Calculated properties

Compound; Space group; System; Functional; Result; measured
Si3O4Br2Cl2; I41; -; r2SCAN; "crystal density 1.95 g/cm3; cohesive energy E_c 4.95 eV/atom"; -
LiPbLuF6; P-6; -; PBE0; formation energy from the elements -3.3 eV/atom; -
TiNb2Ge2; P4/mbm; without spin polarization; r2SCAN; "crystal density 7.67 g/cm3; cohesive energy E_c 5.67 eV/atom; density of states at the Fermi energy 0.273 per eV per atom"; -
Pb2AlBr7; P31m; -; r2SCAN+rVV10; "crystal density 4.75 g/cm3; energy above the convex hull of competing phases 63 meV atom⁻¹; cohesive energy E_c 3.11 eV/atom"; -
Zr2O3Se; P-3m1; -; r2SCAN; magnetization M 0.0 μB/atom; -
potassium ozonide; I4/mcm; -; r2SCAN; "highest magnetic moment on any atom 0.30 Bohr magnetons; magnetisation μ_0M 0.00 T; E(lowest non-FM order) − E(FM) -2 meV per magnetic atom"; -
Gd2Co3Ga; R-3m; -; r2SCAN; "crystal density 9.63 g/cm3; cohesive energy E_c 4.29 eV/atom"; -
GdYIr3Ga; R3m; -; PBE; magnetization M 1.2 μB/atom; -
Ba2NiIrO6; R-3m; -; r2SCAN; computed smallest valence-to-conduction band separation at the same k-point 0.64 eV; -
Cs3TaTe4; I-43m; -; r2SCAN; magnetization M 0.0 μB/atom; -
beryllium hydroxide; P212121; -; r2SCAN; "crystal density 1.94 g/cm3; energy above the convex hull of competing phases -5 meV atom⁻¹; cohesive energy E_c 4.65 eV/atom"; density = 1.92 g/cm³ (behoite (β)), cohesive energy = 517.98 kcal/mol (single crystal, atomization enthalpy at 298.15 K)
TlTmTe2; P63/mmc; -; r2SCAN+rVV10; crystal density 7.85 g/cm3; TlTmTe2 (α-NaFeO2 type, R-3m): density = 7.58 g/cm³ (X-ray density)